First-principles data

1. CaAg<sub>6</sub>Ga<sub>4</sub> (P-6m2, No. 187), Pb<sub>Ag</sub> defect (10-fold site), 1 of 18 replaced: PET-OMAD-S (machine-learned potential) substitution energy 0.55 eV
2. In<sub>3</sub>Ga<sub>5</sub>P<sub>2</sub>Sb<sub>6</sub> (Pmm2, No. 25), neutral V<sub>P</sub> defect (next to 4 Ga), cell size N<sub>atoms</sub> = 32: GGA-PBEsol (remark: doubtful) net spin moment of the cell 0.153 μB, largest spin moment on one atom 0.012 μB
3. Mg<sub>3</sub>Y<sub>3</sub>Au<sub>2</sub>Cu (P-62m, No. 189): GGA-PBEsol formation energy -0.54 eV/atom
4. CsCr5S8 (C2/m), Cl substituting for S (site 1 of 4), 6.25% Cl: BEEF-vdW (remark: not the ground state) net spin moment of the cell 31 μB, largest spin moment on one atom 3.120 μB
5. MgCd4Hg3S8 (P3m1), Sb substituting for Hg (site 3 of 3), 1 in 9: r²SCAN (remark: doubtful: the moment doesn't fit the electron count, so bands are partly filled on this k-mesh) net spin moment of the cell 0.556 μB, largest spin moment on one atom 0.193 μB
6. Cs2PdTeO6 (P-3m1), (11-20) surface, 9.6 Å film: r²SCAN ionization energy 6.23 eV
7. KLiCu<sub>2</sub>Cl<sub>4</sub> (I222, No. 23), (100) surface, film thickness 12.7 Å: TM electron affinity 2.81 eV
8. Ag<sub>2</sub>ZnBr<sub>4</sub> (P-42m, No. 111): PET-OMat-S+D3(BJ) (machine-learned potential) volume 29.1 Å³/atom
9. Ag<sub>4</sub>Zn<sub>5</sub> (I4/mmm, No. 139), (100) surface, film thickness 16.5 Å: GGA-PBEsol calculated band gap 0.00 eV
10. Y<sub>3</sub>Cu<sub>2</sub>Al (P4/mmm, No. 123), (110) surface, film thickness 9.7 Å: r2SCAN+D3(BJ)-ATM surface energy 1.32 J/m2
11. HfPdTe<sub>4</sub> (P-3m1, No. 164): OFR2 (remark: doubtful) density of states within about 0.4 eV of the Fermi level 0.373 states/eV per atom
12. Sc3ZnGa2 (P4/mmm), Si substituting for Ga, 1 in 8: BEEF-vdW density of states within about 0.4 eV of the Fermi level 0.610 states/eV per atom
13. monoclinic Lu<sub>2</sub>O<sub>3</sub> (C2/m, No. 12): r²SCAN calculated widest gap near the Fermi level 4.504 eV, calculated gap between filled and empty levels 4.504 eV; vs lab value: Lu2O3 (cubic, Ia-3): band gap 5.8 eV
14. Zr<sub>2</sub>CoSi<sub>2</sub> (C2/m, No. 12), (010) surface, film thickness 7.7 Å: r2SCAN+rVV10 density of states within about 0.2 eV of the Fermi level 0.848 states/eV per atom
15. Sc<sub>4</sub>PdIn<sub>3</sub> (P4/mmm, No. 123), W<sub>Sc</sub> defect (12-fold site), 25% W doping: r²SCAN density of states within about 0.4 eV of the Fermi level 0.909 states/eV per atom
16. CaPtZnAl<sub>2</sub> (I4mm, No. 107): HSE density of states within about 0.4 eV of the Fermi level 0.422 states/eV per atom
17. Yb<sub>2</sub>Ni<sub>4</sub>SnPb (P4/mmm, No. 123): r²SCAN (remark: doubtful) lattice constant a 6.557 Å, lattice constant c 6.440 Å
18. Ag3AsSe4 (P-43m), neutral Ag-on-As antisite, 32-atom cell: HSE density of states within about 0.4 eV of the Fermi level 0.439 states/eV per atom
19. Cr3CAs (Cmcm), (110) surface, 5.6 Å film: HSE (remark: not the ground state) calculated band gap 0.00 eV
20. SrPdSb (P-6m2, No. 187), (11-20) surface, film thickness 9.1 Å: HISS+SOC calculated band gap 0.00 eV
21. Zr<sub>6</sub>VSb<sub>2</sub> (P31m, No. 157), neutral H<sub>i</sub> defect, cell size N<sub>atoms</sub> = 27: r²SCAN largest shift of a host atom 0.081 Å
22. InSn<sub>5</sub>O<sub>3</sub>F<sub>3</sub>Br<sub>3</sub> (P1, No. 1), intermediate pair: GGA-PBEsol lattice constant a 7.988 Å, lattice constant b 9.087 Å, lattice constant c 8.884 Å, shortest distance between the two In atoms 4.102 Å
23. Sr2In2O5 (C2/m), (100) surface, 19.2 Å film: SevenNet-0 (machine-learned potential) surface energy 0.47 J/m2
24. Nb<sub>2</sub>Pt<sub>3</sub> (Immm, No. 71): PET-MAD-S 1.6 (machine-learned potential) formation energy -0.70 eV/atom
25. SrCrF6 (R-3m): HSE net magnetic moment 0.25 μB/atom
26. Cs<sub>2</sub>SrMgBi<sub>2</sub> (P-4m2, No. 115), Li<sub>Mg</sub> defect, 1 of 4 replaced: DFT-LDA (remark: doubtful) net spin moment of the cell 0.000 μB, largest spin moment on one atom 0.000 μB
27. CoPt<sub>2</sub>Ge<sub>4</sub> (C2/m, No. 12), (010) surface, film thickness 8.3 Å: r2SCAN+rVV10 density of states within about 0.2 eV of the Fermi level 0.471 states/eV per atom
28. CdZn2S2Se (P63mc), (10-10) surface, 6.8 Å film: HSEsol ionization energy 6.46 eV
29. CaBi<sub>2</sub>O<sub>4</sub> (Fdd2, No. 43), (010) surface, film thickness 8.9 Å: r²SCAN ionization energy 5.06 eV
30. Ni4ZnO5 (C2/m): PBEsol+DMFT (remark: not the ground state) largest lasting moment of a d shell in the paramagnet 1.882 μB, largest instantaneous moment of a d shell 1.911 μB
31. Ti<sub>2</sub>Ag (I4/mmm, No. 139): PBEsol+DMFT largest lasting moment of a d shell in the paramagnet 0.117 μB, largest instantaneous moment of a d shell 1.680 μB, mass enhancement of the quasiparticles 1.185
32. Cs<sub>3</sub>RbAu<sub>2</sub>P<sub>2</sub> (Pm, No. 6), neutral V<sub>P</sub> defect (6-fold site), cell size N<sub>atoms</sub> = 32: vdW-DF-cx (remark: doubtful: the moment doesn't fit the electron count, so bands are partly filled on this k-mesh) net spin moment of the cell 0.596 μB, largest spin moment on one atom 0.090 μB